First-principles data

- Zn2HfSnO6 [R3, #146], -1.5% uniaxial strain along [0001], other dimensions held: DFT (PBE) me* 0.29 m₀
- CaMnBi2 [P4/nmm], +2.4% biaxial strain in the (100) plane: DFT (PBEsol) net spin moment 0.0 μB/atom
- PbSi4C5 [I-4]: r2SCAN meta-GGA me* 0.34 m₀
- Mg3ZnGe2Si2N8 [P1]: PET-OMat-S (machine-learned potential) cell volume per atom 11 Å³/atom